Computed values

DFT (r2SCAN) predicts that CuGa5O8 in F-43m, cubic has a volume of 10 Å³/atom.
r2SCAN+SOC gives Cu2Co2PtNi in P4/mmm, tetragonal ((001)-plane biaxial strain: -1%) a density of states within about 0.2 eV of the Fermi level of 0.705 states/eV per atom, a largest spin moment on one atom of 2.001 μB and a largest orbital moment on one atom, in size of 0.080 μB.
MACE-MPA-0 (machine-learned potential) predicts that Mg3Sc2Fe in P4/mmm, tetragonal has a bulk modulus of 53 GPa.
WC predicts that Mg2CuInS4 in I-42m has a computed band gap of 1.1 eV.
DFT (LDA) gives Ga2Se3 in R-3c, rhombohedral a density of states within about 0.2 eV of the Fermi level of 0.072 states/eV per atom.
DFT (LDA) predicts that KH4WNS4 in I-4 (remark: without LO-TO splitting) has a highest zone-center phonon of 3003 cm-1.
DFT (PBEsol) gives ordered AlSb0.5As0.5 in P-4m2, tetragonal (m/n superlattice, m = 1, n = 1) a transverse speed of sound in a polycrystal of 2.883 km/s and an elastic Debye temperature of 322.9 K.
DFT (LDA) gives BiSbAs2 in R3m, rhombohedral (-1% [1-100] uniaxial strain) a volume of 27 Å³/atom.
DFT (r2SCAN) gives TiAgF6 in P-1, triclinic ((001)-plane biaxial strain: +1%) a largest spin moment on one atom of 0.648 μB.
HSE06+D3(BJ) gives alpha-SnO in P4/nmm (-1% uniaxial strain along [110]) (remark: without LO-TO splitting) a highest zone-center phonon of 514 cm-1.
BEEF-vdW gives CsGeSb in P3m1, trigonal a bulk modulus of 22 GPa.
GFN1-xTB (tight binding) gives rock-salt InN in Fm-3m, cubic (+3% [110] uniaxial strain) an energy relative to the unstrained cell of 6.059 meV/atom and a uniaxial stress, positive in tension of 4.285 GPa.
PET-OMAD-S+D3(BJ) (machine-learned potential) gives NaPt2S3 in R-3m, rhombohedral a lowest optical phonon at the zone centre (negative if imaginary) of 79.57 cm⁻¹.
PET-OMat-S (machine-learned potential) predicts that wurtzite-stannite Cu2CdSiS4 has a formation energy of -0.5 eV/atom.
r2SCAN+rVV10 predicts that HfZr2Pt3In3 in Amm2, orthorhombic has a computed band gap of 0.0 eV.
r2SCAN+D3(BJ) gives CuCl3 in C2/m, monoclinic (-3.6% [001] uniaxial strain) a volume of 21 Å³/atom.